Crystal, Symmetry, System, Method, Remark, Result
"AlN(0001) with three OH and one H2O per four outermost Al atoms, one on each", -, "surface O atom (bonded to H and Al, and to Zr of the adsorbate; donating an H bond to O; level with the adsorbate-free surface's top heavy atom; one of 3 alike) beside intact adsorbed ZrCl4, at a coverage of 1.00/nm²", HSE06 ΔSCF on r2SCAN+rVV10 geometries, "its lab check passed, but had no case like this; the slab has an unscreened polarization field; the surface is metastable, as it has a lower form; partly dissociated, with a bond stretched by over 18%; the slab's own field lowers the top's lines by roughly 0.55 eV against the substrate's; a bond of the surface opens", "EB(O 1s) (adsorbate-free surface E_vac = 0, calibrated to one experimental line) 536.47 eV"
amorphous Ga-Zn-O with Ga:Zn = 2:1, -, "Ga atom (bonded to 5 O at 1.87 to 2.08 Å), non-defective cell, melt-quench realization 5", r2SCAN, such values missed their lab check; a learned potential made the glass, nuclear quadrupole coupling constant C_Q of ⁷¹Ga -19.6 MHz; electric-field-gradient (EFG) asymmetry η 0.57
amorphous indium gallium zinc oxide with an atomic ratio of In:Ga:Zn = 1:2:1, -, "O atom (bonded to 2 In and 1 Ga; 2.10 Å from the defect) at interstitial H (charge -1; as a hydroxyl; nearest metals Ga at 2.5 Å, Ga at 2.5 Å, Ga at 2.8 Å, In at 2.8 Å and In at 3.0 Å)", r2SCAN, "such values missed their lab check; a learned potential made the glass; it may ionize in a larger cell; metals trap two of the electrons, and in HSE06 such forms are almost never as stable as charge +1; includes a lasting rearrangement of the glass; the sign means little, as η is near 1", ¹⁷O quadrupole coupling constant (C_Q) 4.94 MHz; electric-field-gradient (EFG) asymmetry η 0.98
charge-compensated Al-doped tetragonal ZrO2 (P42/nmc) with Al on 12.5% of cation sites and vacancies on 3.12% of O sites, -, "-2% biaxial strain relative to the polar phase's (111) plane, lowest-energy orientation for this phase, one Zr28Al4O62 SQS cell", r2SCAN+rVV10, "the tetragonal cell is distorted, and is tetragonal only on average", "crystal volume per cation-sublattice site 32.84 Å3; σ∥ (mean in-plane stress, tensile positive) -2.4 GPa"
reaction Ru(dmbd)(CO)3* + O* → Ru(dmbd)(CO)2* + CO2* on Ru(10-15) precovered with 5.9 O per nm², -, "1.69 nm² cell, dmbd: 2,3-dimethylbutadiene", optB88-vdW//rev-vdW-DF2, "the same calculation in rev-vdW-DF2 missed its lab check on clean surfaces' barriers; the layer rearranges into a higher form than its reference, and a lower one may exist; the search may have missed a lower arrangement of the layer", activation energy relative to the separately adsorbed reactants 1.13 eV
[VO(H3SiO4)(H2O)4]⁺(aq), -, "distorted octahedral, doublet, ligand bound by 1 O, protonated at O ×3; ligand, in any protonation state: silicate", B3LYP-D4/C-PCM with no outer waters, -, bond distance d(O–H) for the H with the most positive atomic charge 0.972 Å; ZPE correction 397.7 kJ/mol; number of atoms directly bonded to the vanadium atom 6
MeSH adsorbed on bare monoclinic ZrO2(-111), -, "coverage 0.75 per nm², reacted: split into CH3S (on Zr) and H (on O), 1 S-H bond opened", rev-vdW-DF2//r2SCAN+rVV10, not checked against measurements; other products may be lower, "reactive chemisorption energy, gas-phase reference (negative = exothermic) -1.35 eV"
bare Au(111) substrate, -, "ordered monolayer of the carboxylic acid C12H24O3 (R-COOH → RCOO* + ½ H2, R = 11-hydroxyundecyl), 5.49 × 10¹⁴ molecules/cm², 2 per cell", rev-vdW-DF2, this kind of calculation missed its lab check; without the herringbone reconstruction, "coating thickness t (highest atom of the surface before coating to highest atom of the monolayer, H ignored) 15.8 Å"
"aqueous conversion of [Fe(C2O4)2(H2O)2]²⁻ (octahedral, quintet, ligand bound by 4 carboxyl O) to [Fe(C2O4)2(H2O)]²⁻ (trigonal bipyramidal, quintet, ligand bound by 4 carboxyl O)", -, "balanced by liquid water; ligand, in any protonation state: oxalate", PBE0-D3(BJ)/SMD//B3LYP-D4 with no outer waters, not checked against measurements, standard Gibbs energy change at 25 °C 2.1 kJ/mol
AlCl2 adsorbed on Rh(111) with a precoverage of 9.9 AlCl nm⁻², -, A = 1.01 nm², RPBE//rev-vdW-DF2, the same calculation in rev-vdW-DF2 missed its lab check on clean surfaces; an adsorbed state may be short-lived; it binds differently on the clean surface, "E_ads − E_ads(clean surface), positive if weaker 1.25 eV"
ligand loss from adsorbed Al(N(CH3)2)3Br to adsorbed Al(N(CH3)2)2Br plus adsorbed N(CH3)2 on D0₂₃ ZrAl3(110) with Al termination, -, -, rev-vdW-DF2, this method missed its lab check, activation barrier relative to the adsorbed reactant 0.33 eV
amorphous In-Zn-O with In:Zn = 1:2, -, "Zn atom (with a share of the trapped electrons; neighbours O at 1.92 and 1.99 Å; nearest metal Zn at 2.43 Å; 4.69 Å from the defect) at interstitial H (charge -1; as a hydroxyl; nearest metals Zn at 2.5 Å, Zn at 2.5 Å, In at 2.7 Å, In at 2.9 Å and Zn at 3.0 Å)", r2SCAN, "such values missed their lab check; a learned potential made the glass; it may ionize in a larger cell; metals trap two of the electrons, and in HSE06 such forms are almost never as stable as charge +1; includes a lasting rearrangement of the glass", C_Q(⁶⁷Zn) 41.1 MHz; electric-field-gradient (EFG) asymmetry η 0.69
"cubic rocksalt (B1) Al0.67Sc0.33N with zinc and hafnium substituting 8.33% and 8.33% of the cations, respectively", -, "σ = 0, single SQS configuration, Al24Sc16Hf4Zn4N48", r2SCAN+rVV10, -, effective coordination number around Al 5.8; average bond length of Al 2.082 Å; effective coordination number around Sc 5.8; average bond length of Sc 2.178 Å; effective coordination number around Zn 5.7; average bond length of Zn 2.199 Å
clean cubic TaN(100) in a distorted geometry, -, "F atom (bonded to Ta of the surface; one of 2 alike) of reacted CF2 (split into C (on N and Ta) and 2 × F (on Ta)), at a coverage of 0.65/nm²", r2SCAN on r2SCAN+rVV10 geometries, "the thin slab distorts; the surface is metastable, as it has a lower form; other products may be lower", "initial-state Bader charge of F (no core hole) -0.69 e; Q_Bader of F (final state, incl. core-hole charge) 0.00 e; adsorbate's uptake of Bader electrons in response to core ionisation (overstates the charge transfer) 0.32"
perovskite-phase GdScO3, -, "P21/c film in (111) orientation, strained -2% along both in-plane directions", PBEsol, not checked against measurements, "lowest optical phonon frequency ω(Γ) for the 20-atom cell with no LO-TO correction 81 cm^-1; highest long-wavelength optical phonon frequency (20-atom cell, no longitudinal-transverse splitting) 674 cm^-1"
near-interface V_As in a pseudomorphic In0.5Ga0.5As/InP(001) heterostructure, -, "distance into In0.5Ga0.5As from interface 1: 6.6 Å, first coordination shell of 2 Ga and 2 In", HSE06, one site in one model, "net magnetic moment (spin only) in charge state -1 0.00 μB; d_min(Ga-In) across the vacancy, q = -1 2.83 Å"
"ZrF3-OSi(OH)3 + OH⁻ reaction in water (Zr–O bond breaking, Zr silicate cluster model)", -, "explicit solvation by 3 extra waters, 1 molar etchant, hydrolytic mechanism", LC-ωPBE-D3(BJ)/SMD//B3LYP-D4, "this method missed its lab check; the metal has fewer neighbors than in many solids, so may react far more easily than its film; the metal may hold too few waters; ωB97M-V's barriers on metals are below measured ones; forms with a further bridge, which can be much lower, were left out", Δ‡G at 25 °C (greatest increase from the reactants or any preceding local minimum) 44.5 kJ/mol; log10(k_Eyring/s⁻¹) per bond at 25 °C with 1 mol/L etchant 5.0
β-Si3N4(0001) with respective NH2 and NH surface densities of 6.0 and 6.0 nm⁻², -, "reaction N-H* + SiBr4 → N-SiBr3* + HBr (first ligand exchange), simulation cell of area 1.50 nm²", rev-vdW-DF2//r2SCAN+rVV10, not checked against measurements, "reactant adsorption energy (negative if bound) -0.40 eV; ΔE_rxn (separated reactants → separated products) -0.34 eV; ΔE (separated reactants → adsorbed products, before desorption) -0.19 eV"
amorphous Ga-Zn-O with Ga:Zn = 5:1, -, "Ga atom (neighbours O at 1.82, 1.86 and 1.87 Å; nearest metal Ga at 3.13 Å; 1.76 Å from the defect) with the most spin in its sphere at an O vacancy with one H 2.3 Å away (charge 0; as H on metal; the missing O was bonded to 3 Ga; the metals nearest to the vacant site are Ga at 1.8 Å, Ga at 2.0 Å, Ga at 2.2 Å, Ga at 3.1 Å and Zn at 3.4 Å)", r2SCAN, not checked against measurements; a learned potential made the glass; this method's Ga and In couplings were 30 to 70% too small in two measured radicals; the isotropic part lacks core polarization; this form is never the stable one in HSE06, a_iso for ⁶⁹Ga 1984 MHz; ⁶⁹Ga principal HFCC (smallest in magnitude) 1906 MHz; ⁶⁹Ga hyperfine coupling Ayy (intermediate-magnitude principal value) 1908 MHz; principal ⁶⁹Ga hyperfine coupling constant of largest magnitude 2137 MHz
hydroxylated MgO(111) surface carrying 13.1 bridging OH groups per nm², -, "etch step *Mg + *OH + HF(g) + NH3(g) → *Mg-F + H2O(g) + NH3(g) (HF turning OH into H2O, with NH3 as the proton's relay), in-plane cell area of 0.91 nm²", HSE06-D3(BJ)//r2SCAN+rVV10, -, "calculated electronic gap of the starting thin slab model, counting surface states 3.84 eV; highest occupied level of the slab relative to the vacuum level before reaction -4.51 eV; vacuum-referenced lowest unoccupied eigenvalue of the slab prior to the step -0.67 eV"
Al2O3 on As-terminated In0.5Ga0.5As(001), -, "As atom (bonded to 1 H at 1.53 Å, 2 Ga at 2.49 to 2.50 Å and 1 In at 2.66 Å; bonded to the added H; 9.7 Å into the In0.5Ga0.5As from the other interface) at interstitial H (charge +1; 9.0 Å into the In0.5Ga0.5As from the interface) in a stack", PBEsol ΔSCF on HSE06 geometries, atoms' shifts narrowly missed their lab check; one small model of the interface; the alloy is an ordered stand-in, "As 3d CLS vs. the same atom with the defect absent 0.72 eV; As 3d binding-energy shift excluding final-state screening, vs. the same atom with no defect 0.61 eV; ΔEB^final(As 3d), screening term only, vs. the same atom without the defect 0.11 eV"
RuAl, Pm-3m, "K diffusion via vacancies, substitutional on the Ru site, paired with V_Ru", RPBE on r2SCAN geometries, not checked against measurements; an upper bound; activation energies built on it missed their lab check, migration barrier in all three dimensions 2.32 eV; energy of the highest solute–vacancy exchange transition state above the lowest-energy solute–vacancy pair 0.42 eV
"ZrF4 (β polymorph), (100) surface", -, "reaction Zr(CH3COO)* + F* + CH3COOH(g) → Zr(CH3COO)2* + HF(g) at a top Zr atom (originally bonded to 6 F), cell area 1.54 nm²", ωB97M-V//r2SCAN+rVV10, not checked against measurements, reaction energy of the ligand's uptake -0.48 eV
"zb-Al0.75Sc0.25N:Zn,Zr with Zn on 4.17% and Zr on 4.17% of cation sites", -, "σ = 0, single SQS configuration, Al32Sc12Zr2Zn2N48", PBEsol, the same calculation in HSE06 missed its lab check, calculated bandgap (counting any defect levels) 2.26 eV
(111)-oriented germanium passivated with one hydrogen atom on each topmost atom, -, "ordered monolayer of the alkene C8H8 (Ge-H* + R-CH=CH2 → Ge-CH2CH2R*, R = phenyl)", rev-vdW-DF2, this kind of calculation missed its lab check, packing density with the lower energy per molecule (3.61 vs. 4.81) 3.61 molecules/nm²
α-cristobalite SiO2(101) with 4.9 single silanols per nm², -, "band of the O-H stretch of OH bonded to Sn (3 modes per cell) at the reacting site before the step Sn-O-H* + HfCl4 → Sn-O-HfCl3* + HCl (earlier: SnCl4 binds at O-H and loses Cl as HCl, then H2O replaces the grafted group's Cl with OH, releasing HCl (three times)), 1.6 nm² cell", rev-vdW-DF2, such values missed their lab check in r2SCAN+rVV10, intensity-weighted average harmonic wavenumber 3652 cm^-1
reaction cyclo[C(CH2CH3)CH2CH2CH2CH2]* → cyclo[C(CH2CH3)CH2CH2CH2CH]* + H* on Al-terminated NiAl(100), -, -, harmonic transition-state theory on r2SCAN+rVV10//rev-vdW-DF2, the same calculation in rev-vdW-DF2 missed its lab check on barriers, "log₁₀ of the forward rate constant kf (s⁻¹) at 200 °C 3.3; log₁₀ of the forward rate constant kf (s⁻¹) at 300 °C 5.2; log₁₀ of the forward rate constant kf (s⁻¹) at 400 °C 6.5; log10 of the reverse rate constant in s⁻¹ at 300 °C, per site at unit coverages -1.2"
HfI on the mixed hafnium/nitrogen-terminated HfN (100) surface, -, -, r2SCAN+rVV10//rev-vdW-DF2, the same calculation in rev-vdW-DF2 missed its lab check, "formation energy relative to Hf(s), HI(g) and H2(g) -1.16 eV"
O vacancy near the interface of Al2O3 on SiO2 on Si(001), -, "2.6 Å into the amorphous SiO2 from interface 4, the lower (001) face of Si against SiO2, at a site bonded to 2 Si, Fermi level at the VBM of Si, against O2 molecules", HISS, one site in one model; the defect moves or rebonds away from this site; not checked against measurements, formation energy of the defect with charge q = +2 5.76 eV; formation energy of the defect with charge q = +1 6.28 eV
the reaction Hf(N(CH3)2)3(Cp)* → Hf(cyclo[CCHCHCHCH])(N(CH3)2)3* + H* on Si-terminated HfSi(210) (axes b < c < a), -, -, harmonic transition-state theory on rev-vdW-DF2, "this method missed its lab check on barriers; an adsorbate's ring lies on the surface, and has nearly left its metal", "log10 of the reverse rate constant in s⁻¹ at 300 °C, per site at unit coverages -3.1"
ZrB2, P6/mmm, In_i migration, PBEsol on r2SCAN geometries, not checked against measurements; may not be converged with the cell's size; a lower path may be missing, "solution energy at the highest saddle point, relative to bulk In 15.65 eV"
prereaction complex for gas-phase formation of SiCl2(OH)2 and H2 from SiHCl2OH and H2O by protonolysis, -, S = 0, ωB97X-D3(BJ), -, internuclear distance R(H–H) of the bond created by the reaction 4.88 Å; bond order (Mayer) of the H-H bond created by the reaction 0.00